Compound, Symmetry, Functional, Result
Ga2ZnPtLa, Imm2, r2SCAN meta-GGA, Zn quadrupolar coupling constant C_Q (absolute value) 9.95 MHz; highest Zn NQR frequency 2.95 MHz
BiHf2P, P63/mmc, r2SCAN meta-GGA, Bi quadrupolar coupling constant C_Q (absolute value) 117 MHz; highest Bi NQR frequency 19.5 MHz; V_zz(P) -0.02 ×10²¹ V/m²